formula & symmetry & system & method & remark & result \\
\hline
gallium(III) arsenide & F-43m & As vacancy at the intrinsic stacking fault on (111), +1 charge state, referenced to the corresponding bulk site on the energetically favored side of the polar fault & r2SCAN (VASP) & not checked against measurements; uncertain by about 0.005 eV from the potential step across the fault & site energy (0.4 Å from the fault's middle towards the anion face, in hexagonal stacking) -0.088 eV; site energy (2.9 Å from the fault's middle towards the cation face, in hexagonal stacking) 0.032 eV; site energy (3.7 Å from the fault's middle towards the anion face, in cubic stacking) -0.041 eV; site energy (10.2 Å from the fault's middle towards the anion face, in cubic stacking) -0.016 eV \\
decomposition of adsorbed MoO2Cl2 to adsorbed MoOCl2 and adsorbed O on silicon-terminated tetragonal MoSi2(112) with 16.9 extra silicon atoms preadsorbed per square nanometer & - & A = 1.24 nm² & rev-vdW-DF2 & this method missed its lab check on clean surfaces' barriers; the layer has a lower arrangement that the search missed; the saddle has no imaginary mode on a rigid slab; the surface itself rearranges; counts from the reactant's rearranged layer; the top may be too high, as its layer is in a higher form than the reactant's; the saddle is mainly another motion than the bond's breaking; further bonds break past the saddle & energy of the transition state relative to the gas-phase reactant -2.16 eV \\
an isolated pair of neutral Pd and Lu atoms & - & lowest electronic state found & scalar-relativistic r2SCAN & - & energy of the next electron configuration found above the lowest (0.9 Å apart) 0.11 eV; energy of the next electron configuration found above the lowest (1 Å apart) 0.14 eV; energy of the next electron configuration found above the lowest (1.1 Å apart) 0.38 eV; energy of the next electron configuration found above the lowest (1.2 Å apart) 0.28 eV; energy of the next electron configuration found above the lowest (1.3 Å apart) 0.07 eV; energy of the next electron configuration found above the lowest (1.4 Å apart) 0.15 eV \\
Al5Mo & R-3c & Mo monovacancy (V_Mo) & r2SCAN + dilute-defect thermodynamics with r2SCAN vibrations & this method missed its lab check on diffusion in compounds & log10 of the equilibrium concentration per lattice site at 400 °C (stoichiometric crystal) -9.5; log10 of the equilibrium concentration per lattice site at 400 °C (0.2 at.% excess Al) -5.7; log10 of the equilibrium concentration per lattice site at 400 °C (0.2 at.% excess Mo) -20.6 \\